Computed values

At the ωB97M-V//r2SCAN+rVV10 level, the reaction O-H* + Ru(tmm)(CO)3 → O-Ru(CO)3(tmm·H)* (Ru(tmm)(CO)3 = tricarbonyl(trimethylenemethane)ruthenium) at a full inhibitor layer of butyl(dimethylamino)dimethylsilane (bound by SiMe2(nBu)(NMe2) + H* → SiC6H15* + C2H7N; 0.7 per nm²) on methylated amorphous SiO2 (a model of SiOCH), with 2.8 Si-CH3 and 1.4 OH per nm² (1.45 nm² cell) (remark: not checked against measurements; one patch of a glass that a learned potential made; the slab may have a lower form) shows a reaction energy (from the separated reactants to the adsorbed products) of -0.07 eV.
According to RPBE//rev-vdW-DF2, the loss of one H atom from adsorbed CH₂N to the Cu(111) surface, leaving HCN* and H* (remark: not checked against measurements) has a reaction energy (each species adsorbed separately) of 0.43 eV.
At the rev-vdW-DF2 level, the decomposition of surface-bound MoO(OH)Br₂ to surface-bound MoOBr₂ and OH on silicon-terminated tetragonal MoSi₂(112) (remark: this method puts whole depositions too far uphill; the surface itself rearranges) shows a reaction energy (each species adsorbed separately) of -0.66 eV.
At the rev-vdW-DF2 level, the loss of one H atom from adsorbed CH₂CNCH to the Ir(111) surface, leaving CHCNCH* and H* (remark: not checked against measurements) shows a reaction energy (each species adsorbed separately) of -0.23 eV.